intergranular diffusion of S along the Σ9 (114)[1-10] symmetric tilt boundary in fcc Rh / r2SCAN (remark: this method missed its lab check) / segregation energy relative to the most stable site in bulk Rh (negative = favourable) -1.01 eV